First-principles data

formula & system & functional & remark & result \\
\hline
bare W(110) & ethanol adsorbed, 1.13 nm² cell & rev-vdW-DF2//r²SCAN+rVV10 & this method missed its lab check on desorption & adsorption energy for molecular (undissociated) adsorption, negative if favorable -0.96 eV \\
M-phase (P21/c) HfO2 (-111) film with 5 layers of metal ions and vacuum on both sides & 5 H2O adsorbed on each surface per 44 Å² cell & LDA on r²SCAN+rVV10 geometries & not checked against measurements; some molecules are loosely bound and turn easily; sensitive to the arrangement of H & vacuum-level difference ΔE_vac between the two sides (absolute value) 0.00 eV \\